First-principles data

## N vacancy near the interface of Si3N4 on the polar faces of Al0.25Ga0.75N, 3.3 Å into the Al0.25Ga0.75N from interface 2, the N face, (000-1), of Al0.25Ga0.75N against Si3N4, at a site bonded to 1 Al + 3 Ga
HSE06 results
remark: one site in one model; a metastable level; this method missed its lab check
vertical charge transition level above the Al0.25Ga0.75N VBM (charge +1 → 0): 4.06 eV
E_relax after vertical transition (+1 → 0): 0.81 eV
vertical charge transition level above the Al0.25Ga0.75N VBM (charge 0 → +1): 2.36 eV
E_relax after vertical transition (0 → +1): 0.89 eV
total mass-weighted displacement, +1/0: 2.9 amu^½ Å

## N vacancy close to the Al0.25Ga0.75N(0001)/Al2O3 interface, 6.1 Å into the Al0.25Ga0.75N from interface 2, the N face, (000-1), of Al0.25Ga0.75N against Al2O3, at a site bonded to 1 Al + 3 Ga
HSE06 results
remark: one site in one model; a metastable level; this method missed its lab check
vertical charge transition level above the Al0.25Ga0.75N VBM (charge +2 → +1): 1.55 eV
E_relax after vertical transition (+2 → +1): 1.01 eV
vertical charge transition level above the Al0.25Ga0.75N VBM (charge +1 → +2): -0.35 eV
E_relax after vertical transition (+1 → +2): 0.89 eV
total mass-weighted displacement, +2/+1: 3.6 amu^½ Å